1. 2H-CuGaO2, +1% (11-20) biaxial strain, out-of-plane dimension fixed: PET-OMAD-S (machine-learned potential) energy relative to the unstrained cell 3.046 meV/atom, mean in-plane stress, positive in tension 4.361 GPa